Computed values

LiUSiO5 (C2/c, no. 15) by HSE06 hybrid DFT -> calculated lowest direct bandgap 3.99 eV